DFT results

Crystal & Symmetry & Method & Result \\
\hline
RbCsSiTe$_{3}$ & C2/m, #12 & r2SCAN+rVV10 & minimum Si–Te interatomic distance 2.46 Å; minimum Rb–Te interatomic distance 3.59 Å; minimum Cs–Te interatomic distance 3.78 Å \\
LaUTiO6 & P-31c & r2SCAN+U & opposite-spin valence band edge below the VBM 1.20 eV; absolute difference between majority- and minority-spin CBM energies 0.18 eV \\
Zn2GaAl9 & P4/mmm & r2SCAN & absorption cross section per unit volume of a small sphere in water from 400 to 700 nm 3.0 μm²/μm³; absorption cross section per unit volume of a small sphere in water from 700 to 1350 nm 1.1 μm²/μm³ \\
CuPdBaP$_{2}$ & I$\bar{4}$m2, #119 & r2SCAN & absorption cross section per unit volume of a small sphere in water from 400 to 700 nm 17 μm²/μm³; absorption cross section per unit volume of a small sphere in water from 700 to 1350 nm 9.0 μm²/μm³ \\
CrMgLu$_{2}$O$_{6}$ & P$\bar{1}$, #2 & r2SCAN+U & 5d orbital population per Lu atom (occupied states) 1.2; occupied Lu 5d band centre relative to the VBM -3.38 eV; 4f orbital population per Lu atom (occupied states) 14; occupied Lu 4f band centre relative to the VBM -2.64 eV; 3d orbital population per Cr atom (occupied states) 3.9; occupied Cr 3d band centre relative to the VBM -3.07 eV \\
Tl8Pb & I4/mmm & r2SCAN & reflectance (λ = 450 nm) 76 %; reflectance (λ = 550 nm) 72 %; reflectance (λ = 633 nm) 74 %; reflectance (λ = 650 nm) 74 % \\
Mn$_{2}$MgSb$_{4}$O$_{12}$ & P1, #1 & r2SCAN+U & effective mass of electrons at an angle of 2° to [11$\bar{1}$] 0.70 m₀; effective mass of electrons at an angle of 9° to [011] 0.94 m₀; effective mass of electrons at an angle of 18° to [1$\bar{1}$0] 2.3 m₀ \\
BaSrIrO4 & I4mm & r2SCAN & real permittivity ε′ at 633 nm 4.8; optical dielectric constant (imaginary part, 633 nm) 0.66 \\
PdLa$_{8}$Ge$_{5}$ & I$\bar{4}$, #82 & r2SCAN & mean Bader atomic volume of lanthanum 25.0 Å³; mean Bader atomic volume of palladium 33.6 Å³; mean Bader atomic volume of germanium 35.3 Å³ \\
Rh$_{4}$HfSc$_{3}$ & R$\bar{3}$m, #166 & r2SCAN & heat of formation -1.04 eV per atom \\
HgAg$_{6}$F$_{8}$ & R$\bar{3}$, #148 & r2SCAN & n-type DOS effective mass 0.44 m₀; effective density of states in the conduction band at room temperature 7.2e+18 cm^-3; energy separation to the next conduction band 3.89 eV; hole eff. mass 11 m₀; hole density-of-states effective mass 22 m₀; N$_{v}$ at room temperature 2.6e+21 cm^-3 \\
perovskite NiKF$_{3}$ & - & r2SCAN+U & average on-site plus induced spin moment μ$_{s}$ per Ni 2 μB \\